[r2SCAN-D4/SMD//B3LYP-D4 with no outer waters] aqueous conversion of [Ru(C10H12N2O8)(H2O)]⁻ (octahedral, doublet, ligand bound by 2 amine N and 3 carboxyl O) to [Ru(C10H12N2O8)(H2O)2]⁻ (octahedral, doublet, ligand bound by 2 amine N and 2 carboxyl O), balanced by liquid water; ligand, in any protonation state: ethylenediaminetetraacetate (remark: not checked against measurements): ΔG° at 25 °C = 31.3 kJ/mol
[r2SCAN] tetragonal CuAl2 (space group I4/mcm), freestanding 0.99-nm-thick (110)-oriented thin film, atomic layers: 9, termination: Al on both faces, as-cut spacing to next Al layer: 1.35 Å, adsorbate: ordered H on top face, coverage: 4.9 atoms/nm²: DOS(EF) normalised by the number of atoms in the conductor = 0.366 states/(eV atom)
[r2SCAN] amorphous In-Ga-Zn-O (In:Ga:Zn = 3:1:2), Zn atom (bonded to 4 O; 3.80 Å from the defect) at interstitial H (charge -1; as a hydroxyl; nearest metals Zn at 2.3 Å, In at 2.4 Å, In at 2.7 Å, In at 2.8 Å and In at 3.0 Å) (remark: such values missed their lab check; a learned potential made the glass; metals trap two of the electrons, and in HSE06 such forms are almost never as stable as charge +1; includes a lasting rearrangement of the glass): QCC C_Q for Zn-67 = 23.0 MHz, asymmetry parameter η of the electric field gradient tensor = 0.85
[r2SCAN ΔSCF on r2SCAN+rVV10 geometries] (101) surface of α-cristobalite SiO2 with a single-silanol density of 4.9 nm⁻², N atom (in C6H19HfN4; bonded to 2 H and N, and to Si of the surface) of the adsorbed product of the step O-Hf(NEtMe)3* + N2H4 → O-Hf(NEtMe)2(NHNH2)* + HNEtMe (earlier: Hf(NEtMe)4 binds at O-H and loses NEtMe as HNEtMe), surface coverage 0.61 nm⁻² (remark: its lab check passed, but had no case like this; the product may have lower forms): N 1s core-electron binding energy (CEBE) from the adsorbate-free substrate's vacuum level on a scale anchored to one measured line = 406.57 eV
[HSE06 on r2SCAN+rVV10 geometries] polar orthorhombic (Pca2_1) ZrO2, Mo on 6.25% of cation sites, compensating cation vacancies on 3.12% of cation sites, σ = 0, single SQS configuration, Zr29Mo2O64 (remark: not checked against measurements): calculated band-gap energy (counting any defect levels) = 3.21 eV
[transition-state theory on r2SCAN+rVV10] clean W(110), reaction [C2H3O2]* + MoOF4 → F* + [C2H3O2]MoOF3* at a full inhibitor layer of acetic acid (bound by AcOH → C2H3O2* + ½ H2; 7.4 per nm²), lateral cell area 1.48 nm², under 10 Pa of gas (remark: not checked against measurements; a higher saddle may lie on the way; each molecule is taken to wait as the bound ion; from a constrained structure, not a true saddle; the adsorbed precursor is ionized, so this holds only at about one per cell; the product can fall back, so it assumes a further step that takes 1 s; with estimated vibrations): log10(net TOF / s⁻¹) at 250 °C, without competing reactions = -15.1, log10(net TOF / s⁻¹) at 400 °C, without competing reactions = -13.7, log10(net TOF / s⁻¹) at 550 °C, without competing reactions = -13.7
[r2SCAN+rVV10] Si(100)-(2×1), with one OH and one H on each dimer, and every OH on the same side of the row (remark: a thin slab's edges, which may be those of its other face): valence band maximum relative to vacuum = -4.86 eV, EC relative to E_vac = -3.55 eV
[r2SCAN+rVV10] (2×2)-O/Ru(0001) (0.25 ML, hcp hollow), N atom (bonded to 2 C and Si; one of 3 alike) of intact adsorbed SiH(NMe2)3, surface coverage 0.99 nm⁻² (remark: at best metastable, as a reacted form is lower): d_min(N–C) = 1.44 Å, max. N-C bond distance = 1.46 Å, N–Si bond length = 1.70 Å, vertical position with respect to the top non-H surface atom prior to adsorption = 2.3 Å
[RPBE//rev-vdW-DF2] elementary step CH3N* → CH3* + N* at the Al/Sc-terminated (111) surface of Al3Sc: Ea from the adsorbed reactant = 1.90 eV
[HSE06 on r2SCAN geometries] amorphous In-Ga-Zn-O (In:Ga:Zn = 1:2:1), O atom (bonded to 1 In, 1 Ga and 1 Zn at 1.83 to 2.16 Å), quenched structure 2, no defects (remark: such values missed their lab check; a learned potential made the glass): ¹⁷O quadrupolar coupling constant C_Q = 4.64 MHz
[PBEsol on r2SCAN+rVV10 geometries] Ruddlesden-Popper Sr3Ti2O7, (001) film at -2% biaxial strain, space group Ccce, the ideal Ruddlesden-Popper cell's axes a ≤ b (remark: not checked against measurements): mean Born effective charge Z*aa of O = -3.13 e, average Born effective charge of O along the b axis = -3.13 e, mean cc component of the Born effective charge tensor of O = -2.74 e
[LDA] wurtzite ZnO doped with 16.7% Mg on the cation sites, fully relaxed, one Zn40Mg8O48 SQS, uniform switching through the layered hexagonal (P6_3/mmc) structure (remark: the same calculation in r2SCAN+rVV10 missed its lab check; real films switch at far lower fields): intrinsic Ec from the steepest slope of the path (forward) = 16.4 MV/cm, intrinsic coercive field from max. dE/dP along the path, backward switching = 16.5 MV/cm
[HSE06 + Boltzmann transport with a constant relaxation time] orthorhombic Pd3Pb2As (space group Cmc2_1), structure relaxed with r2SCAN, axes chosen so that a > b > c (remark: the same calculation in r2SCAN missed its lab check on Hall coefficients for a constant mean free path): 295 K ordinary Hall coeff. (low field, B along a, − for electrons, + for holes) = -3.71 ×10⁻¹⁰ m³/C, ordinary Hall coefficient R0 at 295 K in a weak field parallel to b (negative for electron-like carriers) = -2.32 ×10⁻¹⁰ m³/C, low-field ordinary Hall coefficient RH at 295 K for B ∥ c = -5.66 ×10⁻¹⁰ m³/C, orientation-averaged normal Hall coefficient at 295 K (low field, negative for n-type conduction) = -3.89 ×10⁻¹⁰ m³/C
[HSE06 ΔSCF on r2SCAN+rVV10 geometries] gaseous tris(dimethylamino)silane (SiH(NMe2)3), C atom (bonded to 3 H and N; one of 6 alike), isolated molecule: C 1s ionization potential (IP, relative to vacuum, aligned to one experimental line) = 291.12 eV, EB(C 1s) − EB(C 1s of C bonded to 4 H in gas-phase CH4) = 0.28 eV
[transition-state theory on HSE06-D3(BJ)//r2SCAN+rVV10] amorphous MoO3 with 4.1 OH per nm² (a model of molybdenum's native oxide), HfCl4 adsorbed on a full inhibitor layer of aniline (bound by aniline + OH* → C6H6N* + H2O; 2.7 per nm²), less one molecule per cell,, 1.46 nm² cell, gas at 10 Pa (remark: not checked against measurements; one patch of a glass that a learned potential made; with estimated vibrations): log10(θ) at adsorption-desorption equilibrium for the intact molecule, 250 °C, reactions ignored = -2.4
[optB88-vdW//r2SCAN+rVV10] amorphous Si3N4 with surface densities of 4.3 NH2 and 4.3 NH per nm², reaction [C2H3O2]* + HfCp2Cl2 → Cl* + [C2H3O2]Hf(C5H5)2Cl (HfCp2Cl2 = dichlorobis(cyclopentadienyl)hafnium) at a full inhibitor layer of acetic acid (bound by AcOH + NH2* → C2H3O2* + NH3; 4.3 per nm²), slab cell with a surface area of 1.16 nm² (remark: not checked against measurements; its edge-sharing tetrahedra may be unusually reactive; one patch of a glass that a learned potential made; the slab has a lower form): ΔE_rxn (separated reactants → separated products) = 1.44 eV